formula; case; theory; remark; result
a-InGaZnO4; "O atom (neighbours Ga at 1.85 Å (which has 4 O), Ga at 1.86 Å (4 O), Zn at 2.00 Å (4 O); 2.83 Å from the defect) at an O vacancy (charge +2; the missing O was bonded to 1 In and 2 Ga; nearest metals In at 2.1 Å, Ga at 2.6 Å, Ga at 2.7 Å, Ga at 2.8 Å and Zn at 3.0 Å)"; LAK ΔSCF on r²SCAN geometries; "not checked against measurements; a learned potential made the glass; includes a lasting rearrangement of the glass; without the cell's charged background, about 0.2 eV higher per unit of positive charge"; core-level O 1s binding-energy shift (relative to its element's mean in the defect-free film) 0.45 eV
amorphous SiO2 with 4.1 OH per nm²; "O atom (in C8H20HfO4; bonded to C and Hf, and to Si of the surface) of reacted Hf(OEt)4 (split into C6H15HfO3 (on O) and C2H5O (on Si)), coverage 0.34 per nm²"; PBEsol ΔSCF on r²SCAN+rVV10 geometries; "not checked against measurements; one small patch, and a learned potential made the glass; the surface is metastable, as it has a lower form; other products may be lower"; core-level O 1s binding-energy shift (relative to O bonded to C and Hf in gaseous Hf(OEt)4) 1.67 eV
SiO2 on (001) silicon (model 2); "O atom (bonded to 2 Si at 1.61 to 1.66 Å with an angle of 148°; 3.4 Å from the defect's centre; 1.3 Å into the amorphous SiO2 from the interface) at a Si dangling bond (backed by three Si, a model of the Pb1 centre) (charge -1; 0.9 Å into the Si from the interface) in a stack"; HSE06 ΔSCF; "atoms' shifts narrowly missed their lab check; one small model of the interface"; core-level O 1s binding-energy shift (relative to the mean line inside the amorphous SiO2 without the defect) -1.06 eV